Simulation summary

According to r2SCAN with HSE06 band edges, O vacancy in SbP5O14 (Pnma) (site 8d at 0.12 0.5 0.68, in the growth that favours it most) (remark: further charges may be stable) has a formation energy with Fermi level at valence band top (charge +2) of -4.58 eV, a formation energy with Fermi level at valence band top (charge 0) of 1.25 eV, a formation energy with Fermi level at valence band top (charge -1) of 5.79 eV and a formation energy with Fermi level at valence band top (charge -2) of 9.13 eV.